Formula & Symmetry & Case & Method & Result \\
\hline
SiGe & P3m1 & - & GFN1-xTB (tight binding) & lowest optical phonon at the zone centre (negative if imaginary) 50.19 cm⁻¹ \\
Ga2AlAs3 & P3m1 & biaxially strained by -2.4% in the (10-10) plane & LDA & volume 21.5 Å³/atom \\